Tl2GeO3 (Cmc21)
functional: r²SCAN
formation energy: -1.32 eV per atom

AgSb4Te7 (P-3m1, trigonal)
functional: r2SCAN+rVV10
free path beyond which half of the heat is carried at 300 K by the Boltzmann equation in r2SCAN: 14.8 nm
share of the heat-carrying phonons' scattering that is by four-phonon collisions at 300 K by the Boltzmann equation in r2SCAN: 8.6 %

Ti2AgC (P6_3/mmc, hexagonal)
functional: r²SCAN
volume: 14.1 Å³ per atom

Zn2TeS (P-4m2, tetragonal)
functional: PBEsol, with HSE06's band energies
weighted electron mobility, the mobility times the density-of-states mass to the power 3/2: 45 cm²/(V s)
electron mobility along c, where the crystal is tetragonal, trigonal or hexagonal: 590 cm²/(V s)

double perovskite Ba2SmSbO6
functional: the Bethe-Salpeter equation (on r2SCAN's bands)
binding energy of the lowest singlet exciton by the Bethe-Salpeter equation: 0.482 eV
height of the lowest singlet exciton above the lowest triplet: 222.3 meV
separation of the lowest singlet from the first that isn't dark: 482 meV

Rb3Se2S (P-62m, hexagonal)
functional: r²SCAN
density: 3.27 g/cm³
energy above competing phases: -1 meV/atom
cohesive energy: 2.81 eV/atom

Li5Mg2Ag5 (C2/m, monoclinic)
functional: r²SCAN
net magnetic moment: 0.00 μB per atom

InGaS3 (P6_1, hexagonal)
functional: r2SCAN+rVV10
electrons' distance to the next band at their edge: 0.42 eV
holes' least distance to the next band, among the states near their edge: 0.00 eV
hole mass in the lightest direction: 1.76 mₑ
hole mass in the heaviest direction: 4.56 mₑ
distance from the holes' edge to the other spin's: 0.00 eV
holes' distance to the next band at their edge: 0.04 eV

HgZn3Se4 (Pmn2_1, orthorhombic)
functional: HSEsol
net magnetic moment: 0.00 μB per atom

Ba2Si3O8 (dibarium trisilicate) (P2_1/c, monoclinic)
functional: a photodiode's simulation (drift-diffusion, with HSE06's gap and AMSET on r2SCAN's bands)
quantum efficiency at 193 nm: 52 %

ThNbSi3 (P6_3/mmc, hexagonal)
functional: r²SCAN
resistivity at 300 K: 27.7 μΩ cm

BaSbTe3 (P2_12_12_1, orthorhombic)
functional: r2SCAN+rVV10
net magnetic moment: 0.00 μB per atom